Crystal  Space group  Case  Functional  Remark  ¹⁰¹Ru NQCC (eQV_zz/h) [MHz]
rutile titania  #136  Ru substitutional on Ti, charge -1, spin 1/2, about D2h symmetry, nucleus: Ru with 6 O at 2.00 to 2.05 Å, part of the defect and with the most spin  PBEsol on HSE06 geometries  not checked against measurements  -105